Simulation summary

crystal & system & method & remark & result \\
\hline
non-crystalline SiBCN with 8 atom % H (represented by Si28B24N54C8H10) & reaction Si-C + H2 → Si-H + H-C of one molecule with one Si-C bond, product geometry after breaking one typical 1.96 Å bond that joined the target Si (neighbors: 3 N, 1 C) to the leaving C (neighbors: 1 B, 3 Si, angles to this bond 80°, 108° and 134°) & r²SCAN+rVV10 & the glass is a bond-switching model; other bonds change too & Si···C separation of the attacked centre and the leaving atom 3.12 angstrom; Si···H separation of the attacked centre and the guest molecule's attacking atom 1.46 angstrom; distance between the molecule's attacking and transferred hydrogen atoms 1.35 angstrom; interatomic distance between the departing C and the migrating H 1.10 angstrom \\
tetragonal P42/nmc Hf0.5Zr0.5O2 with Cd substituting 9.38% of the cation sites and charge-compensating vacancies on 4.69% of the O sites & cell and ions relaxed to zero stress, single Zr15Hf14Cd3O61 SQS cell & r²SCAN+rVV10 & not checked against measurements; the tetragonal cell is distorted, and is tetragonal only on average; the cell is held, and may deform if free & mean optical dielectric constant 4.84 \\
one added water molecule (whole or as two hydroxyls) in amorphous In-Zn oxide (In:Zn = 1:3) & at a site beside a void where it rests at charge 0 as two hydroxyls, with O bonded to Zn at 2.00 Å, Zn at 2.02 Å, Zn at 2.04 Å, and O bonded to In at 2.16 Å, Zn at 2.21 Å, Zn at 2.26 Å & DD-PBE0 & a learned potential made the glass; not checked against measurements, and a related check on crystals missed; one site in one model & energy of the dissociated state (two OH groups) relative to the molecular state -0.33 eV \\
gas-phase dissociation CH2OMe⁺ → CH3OCH⁺ + H & parent molecule: methoxymethyl radical & ωB97M-V//ωB97X-D3(BJ) & not checked against measurements & D(0 K) 4.70 eV \\
Rh(cyclo[CH2CHCHCHCHCH])(MeCp) adsorbed on Rh(211) & - & RPBE//rev-vdW-DF2 & the same calculation in rev-vdW-DF2 missed its lab check; a bond is so stretched that an adsorbate may be little more than its pieces & formation energy with Rh(s), CH4(g) and H2(g) as reference states 12.85 eV \\
the gas-phase oxidative addition Ru(CH3)Cp(CO) + NH3 → RuH(CH3)(NH2)Cp(CO) & - & ωB97X-D3(BJ) & - & ΔS‡(298 K, 1 bar) relative to separated reactants on the singlet surface -163.6 J/(mol K); ZPE contribution to ΔH‡ relative to the separated reactants on the singlet surface 3.1 kJ/mol \\
bare Mo(110) & C atom (bonded to 3 H and O; one of 4 alike) of intact adsorbed Hf(OMe)4, coverage 0.89 per nm² & PBEsol ΔSCF on r²SCAN+rVV10 geometries & not checked against measurements & core-level C 1s binding-energy shift (relative to C bonded to 3 H and O in gaseous Hf(OMe)4, after adding the adsorbate-free surface's work function) -1.22 eV \\
dissociation of SiCl3N(C(CH3)(NCH3))(CH3)* into SiCl2N(C(CH3)(NCH3))(CH3)* and Cl* on Ru/Si-terminated RuSi(110) (CsCl structure) & - & optB88-vdW//rev-vdW-DF2 & the same calculation in rev-vdW-DF2 missed its lab check; an adsorbed state has a lower form, perhaps behind a barrier; a lower, chelated state may have been missed & activation energy from the adsorbed reactant 0.68 eV \\